| Formula | Symmetry | System | Functional | Remark | Result |
|---|---|---|---|---|---|
| Ni₈CoFe₃ | No. 10 | ε = +2.25% along [001], all other strain components zero | EAM (force field) | - | energy relative to the unstrained cell 4.204 meV/atom; uniaxial stress, positive in tension 5.145 GPa |
| Nb₆BC₃ | No. 38 | - | LDA | doubtful: it includes the strain energy of another functional's geometry | energy of formation -0.34 eV/atom |
| W₂S₃Te | No. 26 | -1.2% strain applied along the [100] axis | PBE | doubtful | mean electron mass 0.56 m_e |
| Sc₅GaN₆ | No. 187 | - | PET-OMat-S (machine-learned potential) | without LO-TO splitting | top optical phonon 656 cm-1 |
| VTaO₅ | No. 11 | - | r2SCAN | - | hole mass (harmonic mean over directions) 2.467 m_e |
| Al2PAs | P3m1 | +3% uniaxial strain along [0001] | PBE | - | hole mass (harmonic mean over directions) 0.351 m_e |
| Si₂GeO₆ | No. 21 | ε_biax = +0.75% in the (001) plane | HSE06@PBE | - | calculated smallest direct gap 6.621 eV |
| In3GaSe4 | P3m1 | -0.5% biaxial strain in the (11-20) plane | PBE+D3(BJ) | - | strain normal to the (11-20) plane 0.261 % |
| Ge₃Sn | No. 115 | ε_biax = -1% in the (100) plane | PBEsol | - | density of states within about 0.2 eV of the Fermi level 0.069 states/eV per atom |
| HfRuTiN3 | Imm2 | - | r2SCAN | - | calculated band gap 0.00 eV |
| Co₂Nb₄C | No. 227 | - | PBE | - | largest spin moment on one atom 0.730 μB |
| VSe₂ (vanadium(IV) selenide) | No. 164 | - | PBE+D3(BJ) | not the ground state; without LO-TO splitting | top optical phonon 349 cm-1 |